Calculated properties

## ordered Sn0.25Si0.75C (space group P-43m, No. 215)
GFN1-xTB (tight binding) results
electron effective mass: 0.52 mₑ

## ordered Sn0.75Si0.25C (space group P-43m, No. 215), +0.5% (001) biaxial strain
PBE results
remark: doubtful: the k-points may have missed a band edge, or a crossing of bands
electron effective mass: 0.45 mₑ

## ordered GaTe0.25Se0.625S0.125 (space group P3m1, No. 156)
PBE+D3(BJ) results
electron effective mass: 0.11 mₑ

## BaK2GeO4 (space group I-4, No. 82), P = 3 GPa
PBEsol results
electron effective mass: 0.42 mₑ

## Hf3GeSi2N8 (space group Pm, No. 6)
RPBE results
electron effective mass: 0.43 mₑ

## HfTiO4 (space group Pnc2), -2.4% biaxial strain in the (001) plane
LAK results
remark: doubtful
electron effective mass: 2.15 mₑ

## PbZrO2Se (space group P4mm)
LDA results
electron effective mass: 0.61 mₑ

## marcasite-type RuAs2 (space group Pnnm, No. 58)
PBEsol results
electron effective mass: 0.73 mₑ